Computed values

A neutral rhodium-on-germanium antisite defect (3-fold site) in orthorhombic Ca$_{3}$Pt$_{2}$Rh$_{2}$Ge$_{4}$ (space group No. 71) (supercell size: 33 atoms) was studied in HSE12s, where its density of states within about 0.4 eV of the Fermi level equals 0.332 states/eV per atom.
Within r2SCAN, Sn substituting for Ge in FeAlGe (space group I4mm) (1 in 9) is found to have a density of states within about 0.4 eV of the Fermi level of 0.184 states/eV per atom, a spin polarisation near the Fermi level of 82.05 %, a net spin moment of the cell of 9 μB and a largest spin moment on one atom of 1.340 μB.
A neutral gallium-on-aluminum antisite defect (site 5 of 5) in tetragonal Zn$_{3}$GaAl$_{12}$ (space group No. 123) (supercell size: 32 atoms) was studied in PBEsol, where its density of states within about 0.4 eV of the Fermi level equals 0.395 states/eV per atom.
Within PBEsol, a neutral vacancy on the gold sublattice in tetragonal BaAuIn$_{2}$Ge (space group No. 107) (supercell size: 25 atoms) is found to have a density of states within about 0.4 eV of the Fermi level of 0.394 states/eV per atom.
An iron atom occupying a manganese lattice site (8-fold site) in tetragonal Ti$_{2}$WMn$_{3}$ (space group No. 123) (8.33% Fe doping) was studied in optB86b-vdW (remark: doubtful: the average over energy may be far from the value at the Fermi level itself, and can even change the other way), where its density of states within about 0.4 eV of the Fermi level equals 0.665 states/eV per atom.
Within r2SCAN, a neutral Co vacancy (6-fold site) in Co5Se8 (space group I-4m2) (26-atom cell) is found to have a density of states within about 0.4 eV of the Fermi level of 0.534 states/eV per atom.
A neutral vacancy on the gold sublattice (next to 8 Au and 4 Pd) in tetragonal PdAu$_{6}$Cu (space group No. 123) (supercell size: 32 atoms) was studied in r2SCAN+SOC, where its density of states within about 0.4 eV of the Fermi level equals 0.319 states/eV per atom.
La5Pd5Zn2 (space group C2/m) was studied in PBEsol, where its density of states within about 0.4 eV of the Fermi level equals 0.660 states/eV per atom.
A tungsten atom occupying a niobium lattice site in cubic perovskite BaNbO$_{3}$ (space group No. 221) (site fraction 1/7) was studied in PBEsol, where its density of states within about 0.4 eV of the Fermi level equals 0.253 states/eV per atom.
tetragonal Ru$_{2}$FeAl (space group No. 123) was studied in PBEsol, where its density of states within about 0.4 eV of the Fermi level equals 0.710 states/eV per atom, its spin polarisation near the Fermi level equals -1.19 % and its largest spin moment on one atom equals 2.514 μB.
Within r2SCAN+SOC, bcc Ta is found to have a density of states within about 0.4 eV of the Fermi level of 1.322 states/eV per atom.
Mo substituting for Ta in TaFeSi (space group Pnma) (1 in 8) was studied in r2SCAN, where its density of states within about 0.4 eV of the Fermi level equals 0.628 states/eV per atom.
Within r2SCAN+SOC, tetragonal Ir$_{3}$Ga$_{2}$Al (space group No. 123) (remark: doubtful: the average over energy may be far from the value at the Fermi level itself, and can even change the other way) is found to have a density of states within about 0.4 eV of the Fermi level of 0.392 states/eV per atom.
Ba2PtNi (space group R3m) was studied in LDA, where its density of states within about 0.4 eV of the Fermi level equals 0.858 states/eV per atom and its largest spin moment on one atom equals 0.000 μB.
Within r2SCAN, rhombohedral TaTiV$_{3}$Cu (space group No. 160) is found to have a density of states within about 0.4 eV of the Fermi level of 1.113 states/eV per atom and an energy of mixing from Ti2V3Cu and Ta2V3Cu in the R-3m structure of 4.809 meV/atom.
monoclinic ordered InAs$_{0.4}$Sb$_{0.6}$ (space group No. 12) was studied in OFR2, where its density of states within about 0.4 eV of the Fermi level equals 0.490 states/eV per atom.
A neutral Mo interstitial in WTiMo2Se8 (space group Pmm2) (24-atom cell) was studied in OFR2 (remark: doubtful: the average over energy may be far from the value at the Fermi level itself, and can even change the other way), where its density of states within about 0.4 eV of the Fermi level equals 0.116 states/eV per atom.
A selenium atom occupying a sulfur lattice site in rhombohedral V$_{2}$CS$_{2}$ (space group No. 166) (site fraction 1/14) was studied in HSE06+D3(BJ), where its density of states within about 0.4 eV of the Fermi level equals 0.259 states/eV per atom.
A nickel atom occupying a silicon lattice site (site 2 of 2) in tetragonal YSi$_{3}$ (space group No. 139) (site fraction 1/24) was studied in PBEsol, where its density of states within about 0.4 eV of the Fermi level equals 0.366 states/eV per atom.
Within LDA, trigonal Hf$_{6}$IrSb$_{2}$ (space group No. 157) is found to have a density of states within about 0.4 eV of the Fermi level of 0.665 states/eV per atom.
tetragonal Ti$_{4}$WGe$_{3}$ (space group No. 140) was studied in HSE12s, where its density of states within about 0.4 eV of the Fermi level equals 0.447 states/eV per atom.
trigonal SnPd$_{7}$Te$_{8}$ (space group No. 156) (near configuration) was studied in HSE06, where its density of states within about 0.4 eV of the Fermi level equals 0.440 states/eV per atom.
A neutral vacancy on the tin sublattice in tetragonal Nb$_{5}$MoSn$_{2}$ (space group No. 115) (supercell size: 32 atoms) was studied in HSE06, where its density of states within about 0.4 eV of the Fermi level equals 0.766 states/eV per atom.
rhombohedral Au$_{3}$ZnSn$_{3}$ (space group No. 148) was studied in sX-LDA, where its density of states within about 0.4 eV of the Fermi level equals 0.359 states/eV per atom.